Calculated properties

tetragonal Fe$_3$Pd$_2$ (P4/mmm, tetragonal) by r²SCAN => magnetic moment 2.0 μB/atom
cubic ordered Zr$_{0.5}$Ti$_{0.5}$Os (Fm$\bar{3}$m, cubic) by r²SCAN => volume 16 Å3/atom
trigonal Ge$_2$SnTe$_3$ (P3m1, trigonal) by r2SCAN+rVV10 => magnetic moment 0.0 μB/atom
(11$\bar{2}$0) rhombohedral AsBeInTe surface (R3m, rhombohedral) by r2SCAN+rVV10 => ionization energy 4.9 eV
(010) orthorhombic ordered AuIn$_{0.5}$Ga$_{0.5}$Te$_2$ surface (Pccm, orthorhombic) by r²SCAN => specific surface energy 0.1 J/m²
ThVO4Br (C2/m) by DD-r2SCANH with spin-orbit coupling => theoretical electronic band gap 3.7 eV
monoclinic O$_4$VW (P2/c, monoclinic) by r2SCANh => theoretical E$_g$^dir 1.31 eV, theoretical density 7.49 g cm⁻³, energy above the convex hull of competing phases 33 meV per atom
trigonal PbSi$_2$SrTe$_6$Tl$_2$ (P$\bar{3}$1c, trigonal) by r2SCAN+rVV10 => volume 36 Å3/atom
monoclinic ordered Mg$_{0.5}$Hg$_{0.5}$Sb (P2$_1$/c, monoclinic) by r²SCAN => magnetic moment 0.0 μB/atom
monoclinic ordered CdSnAs$_{1.5}$P$_{0.5}$ (C2, monoclinic) by Boltzmann equation in r2SCAN+rVV10 => wave-like tunneling fraction of the lattice thermal conductivity at 300 K from the Boltzmann transport equation with r2SCAN 0.79 %, r2SCAN+rVV10 anisotropy ratio (max/min) of the lattice thermal conductivity at 300 K 1.1, vdW-corrected r2SCAN phonon thermal conductivity κ$_{ph}$ in the direction of poorest heat conduction at 300 K 7.91 W m⁻¹ K⁻¹, mean fractional phonon linewidth ⟨Γ/ω⟩ at T = 300 K from vdW-corrected r²SCAN 1.3 %, isotropic average of the lattice thermal conductivity tensor at 300 K (Boltzmann transport, r2SCAN meta-GGA) 8.31 W m⁻¹ K⁻¹
(331) cubic Re$_2$TaTi surface (Fm$\bar{3}$m, cubic) by r²SCAN => work function 4.4 eV
orthorhombic K$_3$N$_3$W (Cmcm, orthorhombic), temperature: 600, bands: hse06, carriers: holes, doping: 19 by perturbation theory (r2SCAN) => electronic dielectric constant supplied to AMSET 4.2
tetragonal BiInNi$_2$Zr$_2$ (I$\bar{4}$2d, tetragonal), temperature: 300 by Boltzmann equation in PET-MAD, on a structure that the potential relaxed and DFT didn't => κ$_C$/(κ$_P$ + κ$_C$) at 300 K (phonon BTE, ML potential) 3.00 %, relative weight of the four-phonon channel in the scattering of phonons that carry heat, from MLIP-based Boltzmann transport at 300 K 5.0 %, mean free path above which phonons carry half of the heat at 300 K (Boltzmann transport, machine-learned potential) 33.1 nm, κ$_{ph}$(300 K) along a from Boltzmann transport with a machine-learned force field 8.67 W m⁻¹ K⁻¹, b-axis lattice thermal conductivity at 300 K (machine-learned interatomic potential, phonon BTE) 8.67 W m⁻¹ K⁻¹, lattice contribution to the c-axis thermal conductivity at 300 K from Boltzmann transport theory with a machine learning potential (MLP) 6.85 W m⁻¹ K⁻¹
monoclinic Cu$_4$O$_8$Sr$_3$ (P2$_1$/c, monoclinic) by r2SCAN+U => formation enthalpy -1.8 eV/atom
langasite-type Ga$_5$HfLa$_3$O$_{14}$ by r²SCAN => magnetic moment 0.0 μB/atom
pyrite-type magnesium ditelluride, temperature: 600, bands: hse06, doping: 21 by Boltzmann transport at a constant relaxation time (r2SCAN's bands fitted to HSE06's, with spin-orbit coupling) => Seebeck coefficient at 600 K and a hole concentration of 10²¹ cm⁻³ in the constant relaxation time approximation 93 uV/K, hole transport effective mass at 600 K and a carrier density of 10²¹ cm⁻³ 0.76 m0, Fermi surface complexity factor at a hole concentration of 10²¹ cm⁻³ and 600 K 3.2, peak thermoelectric power factor (PF) for holes at 600 K with a constant relaxation time of 10 fs 42.1 μW/(cm K²), p-type PF_max (best axis, 600 K, τ = 10 fs) 42.1 μW/(cm K²), p-type PF_best/PF_worst at 600 K and the optimal doping for the best axis 1.0
trigonal barium gallate (BaGa$_2$O$_4$) (P$\bar{3}$1m, trigonal), (0001) face by r²SCAN => specific surface energy 0.8 J/m²
monoclinic I$_2$SnSr$_3$ (C2/c, monoclinic) by AMSET without the carriers' screening of phonons (r2SCAN's bands fitted to HSE06's, with spin-orbit coupling) => n-type carrier mobility at 900 K computed with AMSET 18 cm²/Vs, AMSET power factor at 900 K and optimal electron doping 15.5 μW/(cm K²), AMSET thermopower at n = 10¹⁹ cm⁻³ and T = 900 K -411 uV/K, zT_max (n-type, 900 K, assumed κ$_{lat}$) 0.86, μ$_e$ (AMSET, 900 K, second-best axis) 18 cm²/Vs, polar optical phonon scattering rate of electrons in the pure crystal at 900 K 227.3 per ps
cubic BeRh$_2$Ti (Fm$\bar{3}$m, cubic) by r²SCAN => theoretical density 8.58 g cm⁻³, cohesive energy per atom 5.71 eV/atom, DOS(E$_F$) 0.082 per eV per atom
monoclinic AlCdKTe$_3$ (C2/c, monoclinic) by r²SCAN => bulk modulus B 23 GPa
SrZrSeS2 (Pnma), start: r²SCAN by GW (G0W0@r2SCAN) => theoretical electronic band gap 2.0 eV
Hf3ZrO8 (P-42m) by r²SCAN => ε$_{inf}$ 4.81, minimum optical vibrational frequency 65 cm^-1, frequency of the highest optical mode at the Γ point (LO–TO splitting included) 730 cm^-1
trigonal AgSe$_3$SnY (P3m1, trigonal), carriers: holes, per-atom: 0.05 by r²SCAN => SC transition temperature (r2SCAN, hole-doped, 0.05 h⁺/atom) 0.0 K, superconducting T$_c$ from an anisotropic r2SCAN calculation at a hole concentration of 0.05 per atom 0.0 K, r2SCAN λ$_{ep}$ at a hole doping of 0.05 h⁺/atom 0.26, ω$_{log}$ (r2SCAN, 0.05 holes/atom) 9.0 meV
Ca2YCu2Si2S (R-3m) by phonons alone in PBEsol, at 300 K => electron MFP at 300 K 17.0 nm